Calculated properties

first transition state in the aqueous cleavage of the Al-O bond of [Al(OH)3-OSi(OH)3]⁻ (a cluster model of a silicate of Al) by H2O2 (keeping its O-O bond), 3 further explicit waters, etchant at 1 mol/L, a path on which the metal first binds the new group; at this point: Al-O forms and H transfer / ωB97M-V/SMD//B3LYP-D4 / Wiberg bond index of the Al–O bond to the leaving group 0.54 / IAO net charge q(Al) of the central atom 1.45 e / leaving O atom charge (IAO) -1.09 e / Wiberg index of the developing Al···O bond 0.30